- AlAs/Ge0.96875Sn0.03125 on GaAs(110): HSE06 with spin–orbit coupling (remark: this method failed a lab check: barrier for electrons) ΔE$_c$ (Ge$_{0.96875}$Sn$_{0.03125}$ relative to AlAs) -0.056 eV
- Al(001) coating on YAlO$_3$(100) (orthorhombic perovskite type): r2SCAN+rVV10 (remark: this method failed a lab check: a work of adhesion's change between two substrates) ideal work of separation 1.35 J/m², work of adhesion W$_{ad}$ (at most 2γ_metal) 1.35 J/m², Young contact angle θ$_Y$ 83 °
- Hf impurity in Pt at T = 550 K: r²SCAN grain boundary segregation free energy -0.030 eV, most negative segregation energy -0.332 eV, lattice volume expansion per solute atom 3.617 Å^3
- Ge(100) (Fd$\bar{3}$m) grown on ZnSiAs$_2$(100) (I$\bar{4}$2d), lattice match 3: r2SCAN+rVV10 with HSE06 band edges (remark: this method missed its lab check) ΔE$_v$ (Ge relative to ZnSiAs$_2$) 0.92 eV, ΔE$_c$ (Ge relative to ZnSiAs$_2$) -0.10 eV